Cd4Ca4As3PCl4 (P-6m2) by PBE -> lattice constant a 9.379 Å, lattice constant c 6.060 Å, density 3.624 g/cm³, mean distance to the nearest neighbour 2.690 Å, shortest distance from P to its first shell of neighbours 2.639 Å, longest distance from P to its first shell of neighbours 2.639 Å
Pt3Se4Te2 (P-3m1) by rev-vdW-DF2 -> lattice constant a 3.888 Å, lattice constant c 15.20 Å, density 9.654 g/cm³, mean distance to the nearest neighbour 2.596 Å